First-principles data

When the (110) surface of RuNi4Ga5 (P4/mmm) (4.2 Å film) is calculated with r2SCAN-L, the density of states within about 0.2 eV of the Fermi level is 0.728 states/eV per atom. When Va_N (q = 0) (site 1 of 5) in ordered In0.8Ga0.2N (R3m, No. 160) (30-atom cell, μi = μi(pure element)) is calculated with HSE06 (remark: doubtful: it includes the strain energy of another functional's geometry), the formation energy is 1.87 eV. We ran PBEsol on V3MoN4 (P-6m2, No. 187) and found that its volume is 8.8 Å³ per atom. We ran r2SCAN on ordered HfMo0.5W0.5O5 (Pm, No. 6) and found that its volume is 12.8 Å³ per atom. When Ni substituting for Ge in β-Ge3N4 (P63/m) (1 in 18) is calculated with PBEsol (remark: doubtful: the cell isn't fully relaxed), the net spin moment of the cell is 2.041 μB and the largest spin moment on one atom is 1.172 μB. We ran r2SCAN on Va_N (q = 0) (site 2 of 3) in Mg3MoN4 (C2/m, No. 12) (48-atom cell, μi = μi(pure element)) and found that its formation energy is 3.32 eV. We ran PBEsol on a (100)-oriented CaCoNiSi2 surface (I-4m2, No. 119) (5.8 Å thick film) and found that its density of states within about 0.2 eV of the Fermi level is 0.610 states/eV per atom. When chalcopyrite-type CuPN2 is calculated with HISS, the calculated widest gap near the Fermi level is 4.092 eV and the calculated gap between filled and empty levels is 4.092 eV. When Zr6Fe7 (R-3m, No. 166) is calculated with PBEsol+SOC, the density of states within about 0.4 eV of the Fermi level is 1.091 states/eV per atom, the largest spin moment on one atom is 1.512 μB and the largest orbital moment on one atom, in size is 0.046 μB. We ran r2SCAN+SOC on a (110)-oriented Ba2ZnIn surface (Fm-3m, No. 225) (14.5 Å thick film) and found that its surface energy is 0.47 J/m². When CaPb2SnTeS3 (Pm, No. 6) is calculated with HSE06, the hole mass (harmonic mean over directions) is 0.113 m_e and the energy of mixing from CaPb2SnTe4 and CaPb2SnS4 in the P2/m structure is 20.40 meV/atom. We ran WC on a (100)-oriented Fe5Ni7 surface (C2/m, No. 12) (5.3 Å thick film) and found that its net magnetic moment is 1.61 μB per atom. When a (11-20)-oriented LiN3 surface (R-3m, No. 166) (8.1 Å thick film) is calculated with r2SCAN, the mean distance to the nearest neighbour is 1.405 Å, the distance between the film's outermost nuclei is 6.572 Å and the shortest distance between two atoms is 1.175 Å. We ran r2SCAN+D4 on Va_Zn (q = 0) in Mg6ZnGa (Amm2, No. 38) (32-atom cell, μi = μi(pure element)) (remark: doubtful: it includes the strain energy of another functional's geometry) and found that its formation energy is 0.88 eV. We ran DD-RSH-CAM on BeIn2SiN4 (I-42m, No. 121) and found that its calculated band gap is 2.86 eV. We ran HSE06 on Ti_Ga (q = 0) (next to 1 Hf and 8 Ti) in ordered Hf0.5Ti1.5Ga (Pmc21, No. 26) (24-atom cell, μi = μi(pure element)) (remark: doubtful: it includes the strain energy of another functional's geometry) and found that its formation energy is 2.10 eV.